Calculated properties

optB88-vdW//r2SCAN+rVV10 gives the reaction O-H* + AlCl3 → O-AlCl2* + HCl at a full inhibitor layer of (dimethylamino)trimethylsilane (bound by SiMe3(NMe2) + H* → SiC3H9* + C2H7N; 2.8 per nm²), less one molecule per cell, on a-SiO2 with an OH site density of 4.1 sites/nm² (1.45 nm² cell) (remark: not checked against measurements; one patch of a glass that a learned potential made; the slab has a lower form) a transition-state energy relative to the separated reactants of -0.83 eV, a barrier height measured from the adsorbed state of 0.65 eV, a shift of the transition-state energy by the inhibitor, inhibited less uninhibited surface, each at its best site of 0.25 eV, a ΔE, separated reactants → adsorbed products of -1.39 eV and a ΔEr for non-interacting reactants going to non-interacting products of -0.95 eV.